Simulation summary

r2SCAN+rVV10 run on vertical heterostructure of bottom MoSe2 (AbA), middle WSe2 (BcB) and top MoSe2 (CbC) monolayers, stacking order: bottom → top, anions: uppercase, in-plane lattices: strained to match (remark: not checked against measurements) finished: interlayer distance between the facing atomic planes of layers 1 and 2 from the bottom = 3.269 Å, interlayer distance between the facing atomic planes of layers 2 and 3 from the bottom = 3.260 Å
r2SCAN+rVV10 run on WSe2 (4 layers, AbA/BaB/AcA/CaC polytype), stacking sequence read from the bottom up, capital letters denote anions finished: interlayer distance between the facing atomic planes of layers 1 and 2 from the bottom = 3.259 Å, interlayer distance between the facing atomic planes of layers 2 and 3 from the bottom = 3.268 Å, interlayer distance between the facing atomic planes of layers 3 and 4 from the bottom = 3.259 Å
DFT-LDA run on 5-layer stack of MoS2 in AbA CaC BcB CaC AbA stacking, stacking sequence read from the bottom up, capital letters denote anions (remark: not checked against measurements) finished: interlayer distance between the facing atomic planes of layers 1 and 2 from the bottom = 2.890 Å, interlayer distance between the facing atomic planes of layers 2 and 3 from the bottom = 2.900 Å, interlayer distance between the facing atomic planes of layers 3 and 4 from the bottom = 2.900 Å, interlayer distance between the facing atomic planes of layers 4 and 5 from the bottom = 2.890 Å
r2SCAN+rVV10 run on stack of MoS2, MoS2 and WS2 (bottom to top) in AbA BcB CbC stacking, stacking order: bottom → top, anions: uppercase, in-plane lattices: strained to match (remark: not checked against measurements) finished: interlayer distance between the facing atomic planes of layers 1 and 2 from the bottom = 3.099 Å, interlayer distance between the facing atomic planes of layers 2 and 3 from the bottom = 3.128 Å
optB86b-vdW run on 4L-WS2 in the AbA-BcB-CbC-AcA configuration, stacking sequence read from the bottom up, capital letters denote anions (remark: not checked against measurements) finished: interlayer distance between the facing atomic planes of layers 1 and 2 from the bottom = 3.066 Å, interlayer distance between the facing atomic planes of layers 2 and 3 from the bottom = 3.071 Å, interlayer distance between the facing atomic planes of layers 3 and 4 from the bottom = 3.066 Å
r2SCAN+rVV10 run on 5-layer stack of BN in Ab Bc Ab Ca Ab stacking, stacking sequence read from the bottom up, capital letters denote anions finished: interlayer distance between the facing atomic planes of layers 1 and 2 from the bottom = 3.277 Å, interlayer distance between the facing atomic planes of layers 2 and 3 from the bottom = 3.263 Å, interlayer distance between the facing atomic planes of layers 3 and 4 from the bottom = 3.262 Å, interlayer distance between the facing atomic planes of layers 4 and 5 from the bottom = 3.275 Å
r2SCAN+rVV10 run on 5-layer stack of H-MoTe2 in AbA BcB AbA BcB AbA stacking, stacking sequence read from the bottom up, capital letters denote anions finished: interlayer distance between the facing atomic planes of layers 1 and 2 from the bottom = 3.568 Å, interlayer distance between the facing atomic planes of layers 2 and 3 from the bottom = 3.562 Å, interlayer distance between the facing atomic planes of layers 3 and 4 from the bottom = 3.562 Å, interlayer distance between the facing atomic planes of layers 4 and 5 from the bottom = 3.568 Å
optB86b-vdW run on AbA CaC AbA BcB stacking configuration of 4-layer MoSe2, stacking sequence read from the bottom up, capital letters denote anions (remark: not checked against measurements) finished: interlayer distance between the facing atomic planes of layers 1 and 2 from the bottom = 3.169 Å, interlayer distance between the facing atomic planes of layers 2 and 3 from the bottom = 3.169 Å, interlayer distance between the facing atomic planes of layers 3 and 4 from the bottom = 3.167 Å